Calculated properties

Within HISS, interstitial H defect near the a-SiO2/β-Ga2O3 interface with (-201) orientation (0.1 Å into the β-Ga2O3 from interface 2, bonded to 1 O at charge +1, bonded to 1 Ga at charge -1) (remark: one site in one model; a metastable level in HSE06; the H stays a proton, with its electrons on the stack's own atoms; its depth differs with its charge; the same calculation in HSE06 missed its lab check) is found to have an ε(0/-1) − E_VBM(β-Ga2O3) of 3.46 eV.